{"compound": "CuAu4Zn2Sn", "space_group": "R-3m", "method": "r2SCAN", "unscreened free-carrier plasma energy ħω_p [eV]": 7.64, "minimum Drude plasma frequency over polarization directions [eV]": 7.52, "ħω of the lowest plasmon [eV]": 11.23, "plasmonic FOM (−Re ε/Im ε) at 633 nm": 2.0, "total solar absorptance of an opaque surface [%]": 17, "visible light transmittance of a 10 nm film [%]": 30}
{"compound": "Y3Bi2As", "space_group": "I4/mmm", "method": "r²SCAN+rVV10", "unscreened free-carrier plasma energy ħω_p [eV]": 1.89, "ħω of the lowest plasmon [eV]": 15.27, "total solar absorptance of an opaque surface [%]": 60, "visible light transmittance of a 10 nm film [%]": 35, "width of the hyperbolic frequency range [eV]": 0.00, "mean imaginary part of the interband dielectric function from 800 to 2500 nm": 9.3}
{"compound": "tetragonal CaNiRhP2", "space_group": "I4/mmm", "method": "r2SCAN", "unscreened free-carrier plasma energy ħω_p [eV]": 3.71, "minimum Drude plasma frequency over polarization directions [eV]": 1.38, "ħω of the lowest plasmon [eV]": 18.96, "plasmonic FOM (−Re ε/Im ε) at 633 nm": 0.29, "total solar absorptance of an opaque surface [%]": 44, "visible light transmittance of a 10 nm film [%]": 30}
{"compound": "orthorhombic Au2Ga", "space_group": "Cmc2_1", "method": "r2SCAN", "unscreened free-carrier plasma energy ħω_p [eV]": 4.20, "minimum Drude plasma frequency over polarization directions [eV]": 3.89, "plasmonic FOM (−Re ε/Im ε) at 633 nm": 0.71, "total solar absorptance of an opaque surface [%]": 26, "visible light transmittance of a 10 nm film [%]": 15, "width of the hyperbolic frequency range [eV]": 0.00}
{"compound": "tetragonal Pt2CuAl", "space_group": "P4/mmm", "method": "r2SCAN", "unscreened free-carrier plasma energy ħω_p [eV]": 4.37, "minimum Drude plasma frequency over polarization directions [eV]": 3.84, "ħω of the lowest plasmon [eV]": 18.61, "plasmonic FOM (−Re ε/Im ε) at 633 nm": 0.23, "total solar absorptance of an opaque surface [%]": 38, "visible light transmittance of a 10 nm film [%]": 22}
{"compound": "tetragonal LaNi2GaSb", "space_group": "P4/nmm", "method": "r2SCAN", "unscreened free-carrier plasma energy ħω_p [eV]": 3.86, "minimum Drude plasma frequency over polarization directions [eV]": 2.98, "ħω of the lowest plasmon [eV]": 14.01, "plasmonic FOM (−Re ε/Im ε) at 633 nm": 0.04, "total solar absorptance of an opaque surface [%]": 46, "visible light transmittance of a 10 nm film [%]": 37}
{"compound": "AgSn3Se4", "space_group": "Cmmm", "method": "r²SCAN+rVV10", "unscreened free-carrier plasma energy ħω_p [eV]": 3.65, "minimum Drude plasma frequency over polarization directions [eV]": 3.49, "ħω of the lowest plasmon [eV]": 15.63, "total solar absorptance of an opaque surface [%]": 49, "visible light transmittance of a 10 nm film [%]": 18, "width of the hyperbolic frequency range [eV]": 0.00}
{"compound": "orthorhombic Y3RhC4", "space_group": "Immm", "method": "r2SCAN", "unscreened free-carrier plasma energy ħω_p [eV]": 3.37, "minimum Drude plasma frequency over polarization directions [eV]": 1.70, "ħω of the lowest plasmon [eV]": 14.26, "total solar absorptance of an opaque surface [%]": 55, "visible light transmittance of a 10 nm film [%]": 34, "width of the hyperbolic frequency range [eV]": 0.34}
{"compound": "Y2MgIn3", "space_group": "Fmmm", "method": "r2SCAN", "unscreened free-carrier plasma energy ħω_p [eV]": 3.34, "minimum Drude plasma frequency over polarization directions [eV]": 3.03, "ħω of the lowest plasmon [eV]": 12.17, "total solar absorptance of an opaque surface [%]": 44, "visible light transmittance of a 10 nm film [%]": 20, "width of the hyperbolic frequency range [eV]": 0.00}
{"compound": "rhombohedral Ni3Zn2As", "space_group": "R-3m", "method": "r2SCAN", "unscreened free-carrier plasma energy ħω_p [eV]": 4.70, "minimum Drude plasma frequency over polarization directions [eV]": 3.47, "ħω of the lowest plasmon [eV]": 17.84, "plasmonic FOM (−Re ε/Im ε) at 633 nm": 0.34, "total solar absorptance of an opaque surface [%]": 40, "visible light transmittance of a 10 nm film [%]": 29}
{"compound": "LaHg2Cd", "space_group": "Fm-3m", "method": "r2SCAN", "unscreened free-carrier plasma energy ħω_p [eV]": 5.98, "ħω of the lowest plasmon [eV]": 9.14, "plasmonic FOM (−Re ε/Im ε) at 633 nm": 1.1, "total solar absorptance of an opaque surface [%]": 32, "visible light transmittance of a 10 nm film [%]": 40, "mean imaginary part of the interband dielectric function from 800 to 2500 nm": 38}
{"compound": "Zr6MoAu", "space_group": "I4/mmm", "method": "r2SCAN", "unscreened free-carrier plasma energy ħω_p [eV]": 3.58, "minimum Drude plasma frequency over polarization directions [eV]": 3.14, "ħω of the lowest plasmon [eV]": 15.57, "plasmonic FOM (−Re ε/Im ε) at 633 nm": 0.15, "total solar absorptance of an opaque surface [%]": 37, "visible light transmittance of a 10 nm film [%]": 17}